Simulation summary

formula	space group	system	theory	remark	result
monoclinic Sc$_5$AlN$_6$	P2/m, no. 10	-	AM05	doubtful: it includes the strain energy of another functional's geometry	enthalpy of formation -1.79 eV atom⁻¹
tetragonal Zn$_2$SnSiAs$_4$	I$\bar{4}$2m, no. 121	-	DFT-HSE06	-	computed lowest direct band-gap energy E$_{dir}$ 0.738 eV
tetragonal MgZr$_3$Ti$_2$	P4/mmm, no. 123	-	r2SCAN+SOC	-	enthalpy of formation 0.03 eV atom⁻¹
tetragonal LaHgSbO	P4/nmm, no. 129	lattice fixed to that of LaHgAsO	MACE-MPA-0 (machine-learned potential)	-	lowest zone-center optical phonon frequency (negative if imaginary) 51.08 cm⁻¹